First-principles data

| crystal | space group | system | method | remark | result |
|---|---|---|---|---|---|
| tetragonal MgSnO2 | #99 | at p = 4 GPa | WC | - | theoretical electronic band gap 0.86 eV |
| monoclinic SiGe | #15 | - | LDA | - | N(E) within ~0.2 eV of E_F 0.135 states/eV per atom |
| As2Sb2SeTe5 | - | sheet | PBEsol | doubtful | ionization potential 4.77 eV |
| tetragonal Ga3AlAs4 | #121 | +1.5% biaxial strain parallel to (100), zero out-of-plane strain | PBEsol | - | lowest ω_opt(Γ) (< 0 if imaginary) 78.07 cm-1 |